- CoMo2NiP2 [#189], pressure: 6 GPa: RPBE density of electronic states g(E) within roughly 0.4 eV on either side of the Fermi level 0.624 states/eV per atom